DFT results

Calculations on a surface Ni atom (bonded to 4 Si, and to Mo of the adsorbate; 0.1 Å above the adsorbate-free surface's top heavy atom) beside reacted Mo(CO)6 (split into C5MoO5 (on Ni and Si) and CO (on Ni)) on clean (010) face of orthorhombic NiSi (Pnma, shortest axis b) (surface concentration Γ = 0.89 nm⁻²) with RPBE ΔSCF on r²SCAN+rVV10 geometries (remark: its lab check passed, but had no case like this; the thin slab distorts; the surface is metastable, as it has a lower form; other products may be lower) yield a core-level Ni 2p3/2 binding-energy shift (relative to the substrate's own line) of -0.78 eV.